Computed values

Compound  Symmetry  Case  Functional  Remark  Result
low quartz (silicon(IV) oxide)  -  cadmium atom occupying a silicon lattice site, net spin 4 μB at charge +2 and 3 μB at charge +1, in a metastable form at charge +1  HSE06  the same atoms are lower as another defect; the spin is unsure  ε(+2/+1) − E_v 0.14 eV; E_c − ε(+2/+1) 7.68 eV
O on B's site in free-standing monolayer h-BN  -  -  rev-vdW-DF2  the same atoms are lower as another defect; such values missed their lab check  ε(+1/0) − E_v -0.29 eV; vacuum-aligned ε(+1/0) -6.26 eV; ε(0/-1) − E_v 2.67 eV; vacuum-aligned ε(0/-1) -3.31 eV
zinc-blende GaAs  F-43m  N on As's site next to interstitial H, in its lowest form at each charge  r2SCAN  -  ε(+1/0) − E_v 0.71 eV; shift per unit pressure of the (+1/0) defect level measured from the valence band edge, E_T − E_V -15 meV/GPa; pressure coefficient of the energy separation from the (+1/0) level up to the CBM 126 meV/GPa
wurtzite GaN  P63mc  Ge on Ga's site next to a vacancy of N, in its lowest form at each charge  DD-r²SCAN  the pair may not be bound; its two charges lie on unlike sites or axes; not checked against measurements  ε(+2/+1) − E_v 2.36 eV; shift per unit pressure of the (+2/+1) defect level measured from the valence band edge, E_T − E_V -13 meV/GPa; pressure coefficient of the energy separation from the (+2/+1) level up to the CBM 50 meV/GPa
rhombohedral Bi2Te3  R-3m  interstitial Al  DD-RSH-CAM  a lower state may be missing; spin-orbit coupling matters here, and is left out; this method missed its lab check  ε(+3/+1) − E_v 0.42 eV; E_c − ε(+3/+1) 0.27 eV
2H-tungsten(IV) sulfide  P63/mmc, No. 194  fluorine atom occupying a sulfur lattice site  DD-RSH-CAM  this method missed its lab check  ε(+1/0) − E_v 0.63 eV; E_c − ε(+1/0) 0.98 eV; ε(0/-1) − E_v 1.36 eV; E_c − ε(0/-1) 0.26 eV
gallium(III) antimonide (GaSb)  -  interstitial silicon atom  r²SCAN+rVV10 with HSE06 band edges  an unsure finite-size correction; a lower state may be missing; spin-orbit coupling matters here, and is left out; a charge may not be stable  ε(+2/+1) − E_v 0.55 eV; E_c − ε(+2/+1) 0.33 eV; ε(+1/0) − E_v 0.63 eV; E_c − ε(+1/0) 0.25 eV; ε(0/-1) − E_v 0.87 eV; E_c − ε(0/-1) 0.01 eV
beta-trisilicon tetranitride  -  interstitial iridium atom, net spin 2 μB at charge +1 and 1 μB at charge 0  DD-r²SCAN  -  ε(+1/0) − E_v 3.82 eV; E_c − ε(+1/0) 3.13 eV
GaAl7N8  Cm  Ru on Ga's site, an ordered alloy  DD-RSH-CAM  less sure for a partly filled d or f shell  ε(0/-1) − E_v 3.64 eV; E_c − ε(0/-1) 2.34 eV; ε(-1/-2) − E_v 4.94 eV; E_c − ε(-1/-2) 1.04 eV
intralayer interstitial Zr in free-standing monolayer ZrSe2 (1T phase)  -  -  HSE06  a shallow level, mostly set by the cell's size; depends on the cell's size; such values missed their lab check  ε(+2/+1) − E_v 0.78 eV; E_c − ε(+2/+1) 0.42 eV; vacuum-aligned ε(+2/+1) -5.39 eV
Mo-substitutional Co in freestanding ML 2H-MoTe2  -  -  r²SCAN+rVV10  such values missed their lab check  ε(0/-1) − E_v 0.89 eV; E_c − ε(0/-1) 0.28 eV; vacuum-aligned ε(0/-1) -4.19 eV; ε(-1/-2) − E_v 1.53 eV; E_c − ε(-1/-2) -0.36 eV; vacuum-aligned ε(-1/-2) -3.54 eV
Mo-substitutional Re in freestanding ML 2H-MoSe2  -  -  rev-vdW-DF2  such values missed their lab check  ε(+1/0) − E_v 1.01 eV; E_c − ε(+1/0) 0.48 eV; vacuum-aligned ε(+1/0) -4.52 eV; ε(0/-1) − E_v 1.64 eV; E_c − ε(0/-1) -0.14 eV; vacuum-aligned ε(0/-1) -3.90 eV
monoclinic hafnium(IV) oxide  P21/c, No. 14  interstitial phosphorus atom  G0W0@r²SCAN + r²SCAN relaxation energies  a lower state may be missing; the host's gap may be too narrow; not converged with the cell's size; not checked against measurements  ε(-1/-3) − E_v 4.66 eV
InGaZnO4  P2/m  N on O's site next to a vacancy of In, with its cations ordered, in its lowest form at each charge  HSE06  its two charges lie on unlike sites or axes; one charge is only metastable; not checked against measurements  ε(+1/0) − E_v 2.30 eV; shift per unit pressure of the (+1/0) defect level measured from the valence band edge, E_T − E_V 10 meV/GPa; pressure coefficient of the energy separation from the (+1/0) level up to the CBM 13 meV/GPa
elemental silicon (Si)  -  interstitial nitrogen atom complexed with substitutional antimony, net spin 1 μB at charge +1 and 0 μB at charge 0  HSE06  -  ε(+1/0) − E_v 0.40 eV; E_c − ε(+1/0) 0.75 eV
m-zirconium(IV) oxide  -  nitrogen atom occupying an oxygen lattice site, on the 4e site with 3 Zr + 1 O neighbours at a mean 2.21 Å  G0W0@r²SCAN + r²SCAN relaxation energies  an unsure finite-size correction; a charge may not be stable; the host's gap may be too narrow; not converged with the cell's size; not checked against measurements  ε(+4/+3) − E_v 1.32 eV
aluminium nitride (AlN)  -  cadmium atom occupying an aluminum lattice site, in its lowest form at each charge  HSE06  not checked against measurements  ε(0/-1) − E_v 1.00 eV; shift per unit pressure of the (0/-1) defect level measured from the valence band edge, E_T − E_V 3 meV/GPa; pressure coefficient of the energy separation from the (0/-1) level up to the CBM 41 meV/GPa
hafnium zirconate (HfZrO4)  P-1, No. 2  gadolinium atom occupying a zirconium lattice site, an ordered alloy  DD-RSH-CAM  this method missed its lab check; 4f levels left out  ε(+1/-1) − E_v 1.56 eV; E_c − ε(+1/-1) 4.96 eV
I adatom defect in free-standing monolayer MoS2 (2H phase)  -  -  HSE06  such values missed their lab check  ε(+1/0) − E_v 0.31 eV; E_c − ε(+1/0) 1.91 eV; vacuum-aligned ε(+1/0) -6.06 eV; ε(0/-1) − E_v 1.78 eV; E_c − ε(0/-1) 0.44 eV; vacuum-aligned ε(0/-1) -4.60 eV
ferroelectric lithium metaniobate  -  carbon atom occupying an oxygen lattice site  DD-RSH-CAM  -  ε(+4/-2) − E_v 4.36 eV; E_c − ε(+4/-2) 1.93 eV
Y adatom on freestanding monolayer 1T-SnS2  -  -  dielectric-dependent range-separated hybrid r²SCAN  a shallow level, mostly set by the cell's size; depends on the cell's size; such values missed their lab check  ε(+1/0) − E_v 2.70 eV; E_c − ε(+1/0) 0.89 eV; vacuum-aligned ε(+1/0) -5.33 eV
rhombohedral diantimony tritelluride  -  interstitial molybdenum atom  r²SCAN+rVV10 with HSE06 band edges  an unsure finite-size correction; a lower state may be missing; spin-orbit coupling matters here, and is left out; less sure for a partly filled d or f shell; a charge may not be stable; this method missed its lab check  ε(+2/0) − E_v 0.24 eV; E_c − ε(+2/0) 0.19 eV
interstitial Cu in amorphous Y2O3  -  mean over cells' lowest sites  PBEsol on r²SCAN geometries  not checked against measurements; a learned potential made the glass; charge or spin leaves the guest in some cells  ε(+1/-1) − E_v 2.99 eV
W adatom on the Se side of free-standing monolayer Janus 2H-WSSe  -  -  HSE06  the same atoms are lower as another defect; such values missed their lab check  ε(+1/0) − E_v 0.59 eV; E_c − ε(+1/0) 1.65 eV; vacuum-aligned ε(+1/0) -5.22 eV; ε(0/-1) − E_v 2.47 eV; E_c − ε(0/-1) -0.23 eV; vacuum-aligned ε(0/-1) -3.35 eV